Simulation summary

rev-vdW-DF2 predicts that Ta on W's site beside O on Se's site in free-standing monolayer 2H-WSe2 has a preferred charge state when the Fermi level lies at the middle of the band gap of -1 e.

HSE06 hybrid DFT predicts that substitutional vanadium (V on S) in free-standing 1L 2H-WS2 has a preferred charge state when the Fermi level lies at the middle of the band gap of 0.00 e, a most positive stable charge state of 1 e and a most negative stable charge state of -1 e.